First-principles data

[B2GP-PLYP-D3(BJ)//ωB97X-D3(BJ)] gaseous SiHMeCl2, name: dichloro(methyl)silane (remark: the ion is at best metastable): adiabatic electron affinity = 0.00 eV
[DFT-r2SCAN] monoclinic zirconia, zirconium-site cobalt (CoZr), net spin 5 μB at charge 0 and 4 μB at charge -1 (remark: the spin is unsure; such values missed their lab check): relaxation energy (charge 0, from the geometry of charge -1) = 0.62 eV, Huang Rhys factor (charge 0, from the geometry of charge -1) = 13, effective phonon energy (charge 0, along the 0/-1 configuration coordinate) = 37 meV, relaxation energy (charge -1, from the geometry of charge 0) = 0.67 eV, Huang Rhys factor (charge -1, from the geometry of charge 0) = 14, effective phonon energy (charge -1, along the 0/-1 configuration coordinate) = 37 meV
[HSE06-D3(BJ)//r2SCAN+rVV10] hexagonal wurtzite ZnO(0001) surface hydroxylated with 5.6 bridge-bonded OH per nm², reaction O-H* + In(NMe2)3 → O-In(NMe2)2* + HNMe2 (first ligand exchange), 1.08 nm² cell (remark: not checked against measurements; the polar slab has an unscreened field): adsorption energy before reaction (negative if bound) = -3.15 eV, reaction energy (from the separated reactants to the separated products) = -2.52 eV, reaction energy (from the separated reactants to the adsorbed products, before desorption) = -3.09 eV, desorption energy of the gaseous product = 0.58 eV
[LAK ΔSCF on r2SCAN geometries] amorphous InGaZnO4 (a-InGaZnO4), Ga atom (neighbours O at 1.88, 1.89, 1.95, 1.99 and 2.09 Å; nearest metal Zn at 3.08 Å; 2.48 Å from the defect) at interstitial H (charge +1; as a hydroxyl; nearest metals Ga at 2.4 Å, Ga at 2.5 Å, Zn at 2.7 Å, Ga at 3.0 Å and Ga at 3.1 Å) (remark: not checked against measurements; a learned potential made the glass; without the cell's charged background, about 0.2 eV higher per unit of positive charge): core-level Ga 2p binding-energy shift (relative to its element's mean in the defect-free film) = 0.47 eV
[DFT-r2SCAN] nickel monoaluminide (NiAl) [Pm-3m, no. 221], S bound to the Al vacancy, S next to 8 Ni and 6 Al: vibrational energy ħω of S in the fixed host (lowest of three modes) = 9 meV, vibrational energy ħω of S in the fixed host (middle of three modes) = 9 meV, vibrational energy ħω of S in the fixed host (highest of three modes) = 9 meV
[DD-PBE0 on r2SCAN geometries] Ga_i in a-C:H with 36 at.% H, charge +1, Fermi level at mid-gap, mean over cells' lowest sites (remark: not checked against measurements; the glass is a bond-switching model; the glass settled further in some cells): solution energy (against a free Ga atom) = 0.11 eV
[DFT-PBEsol] single Ir adatom at an A-type step on Ir(111) with 50% Si in the edge row, at every other site (remark: the same calculation in r2SCAN+rVV10 missed its lab check on barriers; the added element's arrangement is assumed): hopping barrier along the step's foot = 1.320 eV, barrier for descending the step by a hop, from its upper edge = 0.181 eV, barrier for descending the step by exchange, from its upper edge = 0.039 eV
[DFT-r2SCAN] amorphous Ga2O3 (a-Ga2O3), O atom (bonded to 3 Ga; 3.60 Å from the defect) at an O vacancy (charge +2; the missing O was bonded to 3 Ga; nearest metals Ga at 2.4 Å, Ga at 2.4 Å, Ga at 3.0 Å, Ga at 3.2 Å and Ga at 3.5 Å) (remark: not checked against measurements; a learned potential made the glass; includes a lasting rearrangement of the glass; without the cell's charged background, about 0.2 eV higher per unit of positive charge; with the core hole its sign may differ): initial-state O 1s binding-energy shift (relative to its element's mean in the defect-free film) = 0.22 eV, initial-state O 1s binding-energy shift (relative to the same atom without the defect) = 0.19 eV
[TASK on r2SCAN geometries] bulk InAs (F-43m) in which 1.56% of the arsenic sites are occupied by carbon (impurity density 2.8×10²⁰ cm⁻³), periodic array of neutral dopants, at the undoped r2SCAN+rVV10 lattice, no spin-orbit coupling (remark: the same calculation in HSE06 missed its lab check): calculated change in the band gap (undoped host with as many holes in jellium) = 0.006 eV, rise of the absorption edge (undoped host with as many holes in jellium) = 0.251 eV, optical effective mass (undoped host with as many holes in jellium) = 0.452 m_e, unscreened plasma energy (undoped host with as many holes in jellium) = 0.920 eV
[r2SCAN on r2SCAN+rVV10 geometries] polar o-phase (Pca21) Hf0.5Zr0.5O2 (100) film with 6 layers of metal ions and vacuum on both sides, polar axis c, Hf and Zr in alternate planes, with 1 × (3 O replaced by 2 N) on each face per 26 Å² cell (remark: not checked against measurements): surface energy (mean of both faces, relative to the crystal and free NH3 and H2O at 0 K) = 5.20 J/m², energy relative to the bulk monoclinic (P21/c) phase and free NH3 and H2O at 0 K = 1433.9 meV per cation, energy of the crystal that it was cut from relative to the bulk monoclinic (P21/c) phase = 54.6 meV per cation, energy change from the bare film (per 3 O replaced by 2 N, taking up NH3 and giving off H2O, negative if favorable) = 5.726 eV, vacuum level at the polarization's positive face minus that at its negative face = -0.26 eV
[r2SCAN on r2SCAN+rVV10 geometries] bare Mo(110), C atom (bonded to H and 2 C; one of 2 alike) of intact adsorbed MgCp2, coverage 0.89 per nm² (remark: partly dissociated, with a bond stretched by over 18%): Bader charge of C (ground state) = -0.03 e, Bader charge of C (with the core hole, counting its charge) = -1.24 e, adsorbate's gain of Bader electrons with the core hole (which overstates the charge transfer) = 0.77
[transition-state theory on r2SCAN+rVV10] amorphous Si40C44H60 (SiC:H, [H] = 42 at.%), one HF molecule, at one cell's bottleneck, centred 1.13 Å from the nearest atom of the undisturbed glass, closest contact H to H 1.68 Å (remark: not checked against measurements; the glass is a bond-switching model; uncertain by an order of magnitude or more; a real film may be far more permeable): log10 of the permeability in mol/(m s Pa) (that cell's, dilute gas, 200 °C) = -22.5, log10 of the permeability in mol/(m s Pa) (that cell's, dilute gas, 400 °C) = -20.2
[ωB97X-D3(BJ)] gas-phase reaction CH3CH2SH + Si(O)(OSiH3)3 → CH2CH2SH + Si(OH)(OSiH3)3, second reactant: a molecular model of a non-bridging oxygen, which is an Si-O radical; surface modeled: silica: reaction entropy at 298 K and 1 bar = -0.5 J/(mol K), zero-point contribution to the reaction enthalpy = -7.5 kJ/mol
[ωB97M-V/C-PCM//B3LYP-D4] silicon–oxygen bond hydrolysis by H2O(l) in hydrogen silsesquioxane modeled as the SiH2(OSiH3)–OSiH3 cluster, 3 further explicit waters, in pure water, associative path (remark: this method missed its lab check; the change with temperature is unreliable): log10 of the Eyring rate per bond in s⁻¹ (80 °C, in pure water) = -0.8, log10 of the Eyring rate per bond in s⁻¹ (160 °C, in pure water) = 0.1
[DFT-r2SCAN] charge-compensated Y/Ga co-doped polar orthorhombic ZrO2 (Pca2_1) with Y on 3.12% and Ga on 3.12% of cation sites and vacancies on 1.56% of O sites, stress-free, one quasi-random Zr30YGaO63 cell, uniform polarization reversal with the polar and spacer layers swapping roles (remark: the same calculation in r2SCAN+rVV10 missed its lab check; real films switch at far lower fields): intrinsic coercive field from the path's steepest slope (forward) = 6.3 MV/cm, intrinsic coercive field from the path's steepest slope (backward) = 4.8 MV/cm
[r2SCAN+rVV10] a-HfO2 (6.7 OH/nm²), reaction [C5HF6O2]* + HfCp(NMe2)3 → NMe2* + [C5HF6O2]Hf(C5H5)(NMe2)2* (HfCp(NMe2)3 = (cyclopentadienyl)tris(dimethylamido)hafnium) at a full inhibitor layer of hexafluoroacetylacetone (enol) (bound by Hhfac + OH* → C5HO2F6* + H2O; 2.5 per nm²), less one molecule per cell,, 1.19 nm² cell (remark: not checked against measurements; one patch of a glass that a learned potential made; the reference layer relaxed to a lower form): reaction energy (from the separated reactants to the adsorbed products) = -0.19 eV
[r2SCAN+rVV10] adsorbed CF on a fluorinated α-Al2O3 (0001) surface carrying 15.3 bridging F atoms per nm², coverage 0.73 per nm², intact (remark: at best metastable, as a reacted form is lower in r2SCAN+rVV10): shortest nonbonded distance from adsorbate C to surface F = 2.88 Å, largest change in C-F bond length on adsorption = 0.000 Å
[ωB97M-V//ωB97X-D3(BJ)] gas-phase ion-pair formation e⁻ + nBuNH2 → nBu⁺ (rearranged) + NH2⁻ + e⁻, parent molecule: butylamine (remark: not checked against measurements): thermochemical threshold energy at 0 K = 9.89 eV
[RPBE-D3//r2SCAN+rVV10] WCl6 adsorbed on α-cristobalite SiO2(101) with 4.9 single silanols per nm², coverage 0.61 per nm², intact (remark: the same calculation in r2SCAN+rVV10 missed its lab check): adsorption energy (negative if bound) = -0.48 eV
[B2GP-PLYP-D3(BJ)//ωB97X-D3(BJ)] the gas-phase dissociative ionization e⁻ + Ru(EtCp)Me(CO) → Ru(EtCp)Me + CO⁺ + 2 e⁻ (remark: not checked against measurements): thermochemical threshold energy at 0 K = 16.16 eV
[DFT-r2SCAN] Co at the coincidence interface of Rh(111) with Si-terminated 3C-SiC(111), one solute atom per 0.75 nm², matched at 4:3 surface cells, rotated by 30°, SiC strained by 0.7% and 0.7% (remark: not checked against measurements; an idealized interface, with no sites tried inside the SiC; may not be fully relaxed; the conductor would break within itself first): free-surface segregation energy from a substitutional site in bulk Rh (negative if bound) (solute on the Rh fracture surface) = -0.29 eV
[r2SCAN+rVV10] tetragonal (P42/nmc) Hf0.5Zr0.5O2 with La on 3.12% of the cation sites, Ga on 3.12% of the cation sites and compensating vacancies on 1.56% of the O sites, stress-free, one quasi-random Hf15Zr15LaGaO63 cell (remark: not checked against measurements): shortest edge of the pseudocubic cell = 5.079 Å, middle edge of the pseudocubic cell = 5.090 Å, longest edge of the pseudocubic cell = 5.187 Å
[DFT-r2SCAN] scandium trialuminide (Al3Sc) [Pm-3m, no. 221], B bound to the Al vacancy, B next to 4 Al and 4 Sc (remark: rough, from a coarse k-mesh): relaxation volume = -7.3 Å³
[DFT-r2SCAN] Be-doped wurtzite ZnO with Be on 25% of cation sites, stress-free, one quasi-random Zn36Be12O48 cell, uniform polarization reversal through the layered hexagonal structure (remark: the same calculation in r2SCAN+rVV10 missed its lab check; real films switch at far lower fields): intrinsic coercive field from the path's steepest slope (forward) = 23.3 MV/cm, intrinsic coercive field from the path's steepest slope (backward) = 24.7 MV/cm